## AlN, Zr_Al–H_i, charge +1, spin 1/2, about Cs symmetry, nucleus: Al with 4 N at 1.88 to 1.90 Å, 3.92 Å from the atom with the most spin, mean of 2 alike
PBEsol on HSE06 geometries results
remark: this charge is never the stable one; the sign means little, as η is near 1
²⁷Al nuclear quadrupole coupling constant (NQCC): 1.94 MHz

## alpha-Al2O3 (R-3c), interstitial Mo, charge +1, spin 1/2, about Ci symmetry, nucleus: Al with 6 O at 1.80 to 2.17 Å and 1 Mo at 2.26 Å, 2.26 Å from the atom with the most spin, mean of 2 alike
r2SCAN on HSE06 geometries results
²⁷Al nuclear quadrupole coupling constant (NQCC): -10.7 MHz
Voronoi spin population of the atom: 0.001 electrons